Simulation summary

Calculations on the reaction Si-N + H2S → Si-SH + H-N of one molecule with one Si-N bond in hydrogenated amorphous silicon nitride (SiN:H) with 20% H (modelled as Si44N62H26) (mean over 3 typical bonds) with r2SCAN+rVV10 (remark: barely checked against measurements; the glass is a bond-switching model; probably about 0.2 eV too low, to judge by coupled cluster on molecules; many such bonds gave no path; at some sites the attacked bond doesn't fully break; at some sites it includes a lasting rearrangement of the glass; at some sites a higher saddle may lie on the way) yield an energy of the activated complex relative to the free gas and the bare glass of 2.79 eV. Calculations on an isolated Na atom on suspended defect-free single-layer 2H-MoS2, strained 4% biaxially in tension with rev-vdW-DF2 on r2SCAN+rVV10 geometries (remark: not checked against measurements) yield an out-of-plane migration barrier through the layer from the landing site of 5.58 eV.